Simulation summary

| Crystal | System | Method | Remark | Equilibrium charge state for E_F = E_VBM of a-InGaZn4O7 [e] | Stable charge state with the Fermi level at the conduction band minimum of a-InGaZn4O7 [e] |
|---|---|---|---|---|---|
| O vacancy in the vicinity of the a-InGaZn4O7/a-Al2O3 interface | 1.0 Å from interface 1 on the amorphous InGaZn4O7 side | TASK | one site in one model; shallow levels aren't counted; a lower structure may be missing | 2 | 0.00 |
| near-interface Zn vacancy with added H in an amorphous HfO2/amorphous InGaZn4O7 stack | 2.2 Å from interface 1 on the amorphous InGaZn4O7 side | r2SCAN meta-GGA | one site in one model; shallow levels aren't counted; the passivant doesn't stay bonded at the defect; the defect moves or rebonds away from this site; includes a wider rearrangement of the stack; its depth differs with its charge | 2 | -1 |